Simulation summary

optB88-vdW run on antiferrodistortive STO, substitutional K on the Ti site, 1 out of 8 (remark: doubtful: it includes the strain energy of another functional's geometry) finished: substitutional energy = 13.1 eV
EV93 run on triclinic Ba2 O18 Ru7 (space group P-1, triclinic), substitutional Sn on the Ru site (site 4 of 4), 1 out of 7 (remark: doubtful) finished: density of states within about 0.4 eV of the Fermi energy = 0.493 states/eV per atom, DOS spin polarization near E_F = -2.59 %, total spin moment per cell = 1.57 μB, maximum local spin moment = 1.350 μB
PBEsol+SOC run on TaNbSn4 (space group I4/mcm), As substituting for Sn, 1 in 16 (remark: doubtful: it includes the strain energy of another functional's geometry) finished: substitutional energy = -0.2 eV
TM run on trigonal Hf2 S4 Se2 Ta1 (space group P-3m1, trigonal) finished: density of states within about 0.4 eV of the Fermi energy = 0.269 states/eV per atom
DFT-PBEsol run on Sn2BN (space group P21/m) finished: density of states within about 0.4 eV of the Fermi energy = 0.316 states/eV per atom
DFT-r2SCAN run on orthorhombic Al1 Ni3 Tl1 Y1 (space group Imma, orthorhombic) finished: cell volume per atom = 16 Å³ per atom
HISS run on NiAl12 (space group Im-3) finished: density of states within about 0.4 eV of the Fermi energy = 0.319 states/eV per atom
rVV10 run on monoclinic As1 Nb1 Se5 (space group P21/m, monoclinic), freestanding sheet, 1-layer slab finished: density of states within about 0.2 eV of the Fermi energy = 0.427 states/eV per atom
vdW-DF-cx run on Cu2 Nb1, film with its surfaces parallel to the (110) planes, parent-cubic {100} orientation, with a thickness of about 10 Å finished: density of states within about 0.2 eV of the Fermi energy = 0.727 states/eV per atom
DFT-HSE06 run on trigonal Al3 Co1 Si2 Y3 (space group P31m, trigonal) finished: density of states within about 0.4 eV of the Fermi energy = 0.206 states/eV per atom
rev-vdW-DF2 run on orthorhombic Cd4 Hg1 Se1 Te4 (space group Imm2, orthorhombic), (100) surface, t_film = 9.1 Å finished: CBM depth below vacuum = 4.3 eV
DFT-HSE06 run on tetragonal Hf5 Se4 (space group I4/m, tetragonal) finished: calculated band-gap energy = 0.0 eV